Simulation summary

BaBi$_2$O$_6$ in P$\bar{3}$1m, trigonal | DD-r2SCANH with spin-orbit coupling | calculated E$_{gap}$ 3.8 eV; vs expt.: optical gap = 2.6 eV (diffuse reflectance)
KFeF$_5$ in P4/mmm, tetragonal | r2SCAN+U | net magnetization 0.0 μB per atom
K$_3$LiPb$_2$O$_6$ in C2/m, monoclinic | r2SCAN+rVV10 | shear elastic modulus 40.4 GPa | Young's modulus of elasticity 104 GPa
Na$_2$FeO$_3$ in Cmc2$_1$, orthorhombic | r2SCAN | ρ 3.04 g cm⁻³
MoReO6 in P4/nmm | r2SCAN+U | enthalpy of formation -1.9 eV per atom
Ba$_3$FeSbO$_7$ in I4mm, tetragonal | r2SCAN+U | ρ 6.43 g cm⁻³ | energy relative to the most stable decomposition products 2 meV per atom
BeMnGeTe$_4$ in I$\bar{4}$, tetragonal | r2SCAN+rVV10 | max. atomic moment 4.35 μB | volume magnetization μ$_{0M}$ 0.00 T | E(lowest non-FM order) − E(FM) -7.8 meV per magnetic atom
Na$_2$Ba$_2$Ir$_2$O$_9$ in P$\bar{3}$m1, trigonal | r2SCAN | cell volume per atom 13 Å3/atom
PbPoS$_3$ in Pnma, orthorhombic | r2SCAN+rVV10 | enthalpy of formation -0.3 eV per atom
Sc$_3$Ti$_2$Pt$_3$ in P6$_3$/mcm, hexagonal | r2SCAN | enthalpy of formation -1.0 eV per atom
Rb$_2$AgHgF$_6$ in I4/mmm, tetragonal | r2SCAN | ρ 5.47 g cm⁻³ | energy relative to the most stable decomposition products 10 meV per atom | E$_{coh}$ per atom 3.12 eV per atom
Bi$_2$Mn$_3$O$_8$F$_2$ in C2/m, monoclinic | the learned potential PET-OMATPES, at its own relaxed structure and not DFT's | mean atomic volume of the MLFF-optimized structure 12.70 Å3/atom | E$_f$ (MLIP energies, MLIP-relaxed geometries) -1.952 eV per atom | ML-potential decomposition energy (negative if stable, all structures relaxed with the same potential) 35 meV per atom
LiFe2Ga in I4/mmm | r2SCAN | enthalpy of formation 0.0 eV per atom
VMn in Cmmm, orthorhombic | r2SCAN | enthalpy of formation -0.1 eV per atom
Sc$_2$Mn$_3$Ge in Ama2, orthorhombic | r2SCAN | max. atomic moment 3.48 μB | volume magnetization μ$_{0M}$ 0.00 T | magnitude of the spin polarisation P at the Fermi energy 0.0 % | E(lowest non-FM order) − E(FM) -68 meV per magnetic atom
BaVO$_2$N in Cm, monoclinic | r2SCAN+rVV10 | ρ 5.85 g cm⁻³ | E$_{coh}$ per atom 5.92 eV per atom
Na$_4$PdAuH$_4$ in P4/mmm, tetragonal, wavelength: 633, thickness: 10 | r2SCAN | CIELAB b* 13 | chroma 13 | solar absorptivity of a planar surface 52 % | visible light transmittance of a 10 nm thick film 73 % | width of the photon-energy range with indefinite permittivity 0.77 eV
Na3Cu2FeO6 in C2/m | spin-polarised G0W0@HSE06 | HSE06+G0W0 offset of the lowest empty d level above the conduction band minimum 0.00 eV
CoAs2O4 in P42/mbc | r2SCAN+U | largest altermagnetic splitting between spin-up and spin-down bands 0.21 eV | average altermagnetic spin splitting 0.028 eV | energy of the lowest non-altermagnetic order relative to the lowest altermagnetic order 2.6 meV per magnetic atom
NaInCr$_2$O$_8$·2H$_2$O in C2/m, monoclinic | r2SCAN | enthalpy of formation -1.6 eV per atom
Mn$_3$(NH$_3$)S$_3$ in P2$_1$/m, monoclinic | r2SCAN+rVV10 | net magnetization 0.0 μB per atom
MnCl$_3$ in C2/c, monoclinic | r2SCAN+U | max. atomic moment 3.86 μB | volume magnetization μ$_{0M}$ 0.52 T | magnitude of the spin polarisation P at the Fermi energy 100 % | E(lowest non-FM order) − E(FM) 17 meV per magnetic atom
Li$_2$MnOSe in Imma, orthorhombic | r2SCAN | net magnetization 0.0 μB per atom
Na$_2$ZnSiO$_4$ in Pc, monoclinic | DD-r2SCANH with spin-orbit coupling | bandgap difference (lowest direct − fundamental, DD-r2SCANH) 0.20 eV